Task: estimate the r2SCAN result for V5C2 in C2/c, No. 15.
Answer: calculated density 6.25 g/cm^3, ΔE vs. competing phases 34 meV per atom, cohesion energy 5.94 eV atom⁻¹ and density of states at the Fermi energy 0.39 per eV per atom

Task: estimate the r2SCAN result for Zn2TeO5 in C2/c, No. 15.
Answer: calculated density 6.29 g/cm^3, ΔE vs. competing phases 20 meV per atom and cohesion energy 3.80 eV atom⁻¹

Q: What does r2SCAN give for Y2ReTc3 in P63/mmc, No. 194?
A: The calculated density is 9.90 g/cm^3, the ΔE vs. competing phases is 10 meV per atom, the cohesion energy is 5.94 eV atom⁻¹ and the density of states at the Fermi energy is 1.05 per eV per atom.

Task: estimate the r2SCAN result for Ga3SiCN3 in P3m1.
Answer: calculated density 5.45 g/cm^3, ΔE vs. competing phases 82 meV per atom and cohesion energy 4.94 eV atom⁻¹

Task: estimate the r2SCAN+D4 result for anti-CdI2-type silver subfluoride.
Answer: calculated density 8.89 g/cm^3, ΔE vs. competing phases -46 meV per atom and density of states at the Fermi energy 0.11 per eV per atom
Experiment gives Ag2F (P-3m1) a density of 8.64 g/cm³.

Task: estimate the r2SCAN+rVV10 result for LuCuW2O8 in P2/c.
Answer: calculated density 8.65 g/cm^3, ΔE vs. competing phases -1 meV per atom and cohesion energy 6.51 eV atom⁻¹

Task: estimate the r2SCAN+U result for rhombohedral BiFeO3 in R3c.
Answer: calculated density 8.29 g/cm^3 and ΔE vs. competing phases 4 meV per atom
As measured, it has a density of 8.37 g/cm³.

Q: What does r2SCAN give for Mo3Os2C in P4132, No. 213?
A: The calculated density is 14.01 g/cm^3, the ΔE vs. competing phases is 81 meV per atom, the cohesion energy is 6.80 eV atom⁻¹ and the density of states at the Fermi energy is 0.55 per eV per atom.

Q: What does r2SCAN give for HfFe6Ga6 in Immm?
A: The calculated density is 8.60 g/cm^3, the ΔE vs. competing phases is -34 meV per atom, the cohesion energy is 4.20 eV atom⁻¹ and the density of states at the Fermi energy is 0.37 per eV per atom.

Q: What does r2SCAN+rVV10 give for BaIn4Se7 in Pmn21, No. 31?
A: The calculated density is 5.36 g/cm^3, the ΔE vs. competing phases is 34 meV per atom and the cohesion energy is 3.62 eV atom⁻¹.

Task: estimate the r2SCAN result for Ti6O in P-31m, No. 162.
Answer: calculated density 4.72 g/cm^3, ΔE vs. competing phases 12 meV per atom, cohesion energy 5.30 eV atom⁻¹ and density of states at the Fermi energy 0.62 per eV per atom

Q: What does r2SCAN give for Mg3SnO in Pm-3m, No. 221?
A: The calculated density is 4.21 g/cm^3, the ΔE vs. competing phases is 204 meV per atom, the cohesion energy is 3.39 eV atom⁻¹ and the density of states at the Fermi energy is 0.08 per eV per atom.

Q: What does r2SCAN give for TiAl2Si in I4/mmm, No. 139?
A: The calculated density is 3.63 g/cm^3, the ΔE vs. competing phases is 30 meV per atom and the density of states at the Fermi energy is 0.45 per eV per atom.

Q: What does r2SCAN+rVV10 give for CuTi4Se8 in C2/m, No. 12?
A: The calculated density is 5.55 g/cm^3, the ΔE vs. competing phases is 5 meV per atom, the cohesion energy is 4.69 eV atom⁻¹ and the density of states at the Fermi energy is 0.42 per eV per atom.

Task: estimate the r2SCAN+rVV10 result for Bi3TaO7 in P-1, No. 2.
Answer: calculated density 9.17 g/cm^3, ΔE vs. competing phases 43 meV per atom and cohesion energy 5.20 eV atom⁻¹
When Bi3TaO7 (phase not stated) is measured, the density is 9.327 g/cm³ (from XRD lattice parameters).

Task: estimate the PBEsol result for TaCoGe in Pnma.
Answer: calculated density 12.69 g/cm^3, ΔE vs. competing phases 53 meV per atom and density of states at the Fermi energy 0.24 per eV per atom